Within DFT-PBE, a (001) film of NbC (about 11 Å thick) is found to have a WF of 3.65 eV. A (010)-oriented surface of VMo4 [Fmmm] (thickness t = 6.7 Å) was studied in vdW-DF-cx (remark: doubtful: it includes the strain energy of another functional's geometry), where its γ_surf equals 3.49 J/m2. Ga2Al3As5 [Imm2] was studied in SevenNet-l3i5 (machine-learned potential), where its atomic volume equals 23.7 Å3/atom. Within PET-OMAD-S+D3(BJ) (machine-learned potential), a two-dimensional structure of ordered SnS1.5Se0.5 [Cm] (3-layer-thick film) is found to have an energy of cleavage of 0.54 J/m2. Within HSE06@PBE, a (001)-oriented surface of tetragonal SrMoO4 (thickness t = 6.1 Å) is found to have a calculated Eg of 5.66 eV. Within DFT-PBE, a (010)-oriented surface of In3PAsSb [Imm2] (thickness t = 8.7 Å) is found to have an ionisation energy of 4.70 eV. A neutral W vacancy in TaWS3Te [P3m1] (24-atom cell) was studied in r2SCAN+D3(BJ), where its near-Fermi-level density of states (DOS, window half-width ≈ 0.4 eV) equals 0.493 states/eV per atom. Within DFT-r2SCAN, a (10-10)-oriented surface of KMgSb [P63mc] (thickness t = 8.3 Å) (remark: doubtful: it includes the strain energy of another functional's geometry) is found to have a γ_surf of 0.39 J/m2. A (110)-oriented surface of BaPbSO6 [F-43m] (thickness t = 5.9 Å) was studied in MACE-MPA-0 (machine-learned potential) (remark: doubtful: the cells may differ in a second way, such as a distortion that only some of them made, so their differences needn't come from the stated change), where its γ_surf equals 0.28 J/m2. A two-dimensional structure of B2O3 [R-3c] (4-layer-thick film) was studied in rev-vdW-DF2, where its energy of cleavage equals 0.28 J/m2. A two-dimensional structure of SiC [P-6m2] (2-layer-thick film) was studied in DFT-HSE06 (remark: doubtful), where its electron affinity equals 2.90 eV. In experiments on SiC (6H, P63mc), the electron affinity is 3.3 eV. Within DFT (LDA), the (110) surface of V2CN [P4/mmm] (4.1 Å film) is found to have a near-Fermi-level density of states (DOS, window half-width ≈ 0.2 eV) of 0.924 states/eV per atom. A (001)-oriented surface of Ru2Al3 [I4/mmm] (thickness t = 21.4 Å) was studied in DFT (LDA), where its WF equals 3.45 eV. Within DFT (LDA), a neutral missing Zn atom (site 1 of 4) in MgZn4S4Se [Cm] (30-site supercell, all Δμ = 0 relative to the elemental phases) (remark: doubtful: it includes the strain energy of another functional's geometry) is found to have a defect formation enthalpy ΔHf of 3.26 eV. Within DFT-r2SCAN, Li6VBr4Cl4 [I4/mmm] is found to have a crystallographic density Dx of 3.093 g/cc, an average nearest-neighbor distance of 2.566 angstrom, a length of lattice vector a of 7.585 angstrom, a cell length c of 10.34 angstrom, a mean interatomic distance between chlorine and its 5 nearest neighbouring atoms of 2.611 angstrom and a mean interatomic distance between bromine and its 5 nearest neighbouring atoms of 2.659 angstrom. Within DFT-PBE, a (11-20) surface slab of ZnSe (thickness: approx. 8 Å) is found to have a calculated lowest direct band-gap energy E_dir of 2.081 eV.